We ran r2SCAN+rVV10, averaged at 300 K on pyrochlore Ho2Sn2O7 and found that its mean hole effective mass mh* is 1.82 m₀.
We ran r2SCAN+rVV10, without spin-orbit coupling, averaged at 300 K, over all directions on MnSe (P63mc) and found that its mean hole effective mass mh* is 1.40 m₀.
When TlGa2(BO3)3 (No. 165) is calculated with r2SCAN+rVV10, averaged at 300 K, the mean hole effective mass mh* is 3.17 m₀.
When TlIn2(BO3)3 (C2/c) is calculated with r2SCAN+rVV10, averaged at 300 K, the mean hole effective mass mh* is 1.84 m₀.
We ran r2SCAN+rVV10, averaged at 300 K on TlIn3(BO3)4 (No. 167) and found that its mean hole effective mass mh* is 2.21 m₀.
We ran r2SCAN+rVV10, averaged at 300 K on InBrCl2 (Fddd) and found that its mean hole effective mass mh* is 1.38 m₀.
When CsKAgNbS4 (Fdd2) is calculated with r2SCAN+rVV10, without spin-orbit coupling, averaged at 300 K, over all directions, the mean hole effective mass mh* is 3.13 m₀.
When ordered Rb1.5Na0.5TeO3 (No. 147) is calculated with r2SCAN+rVV10, without spin-orbit coupling, averaged at 300 K, over all directions, the mean hole effective mass mh* is 2.05 m₀.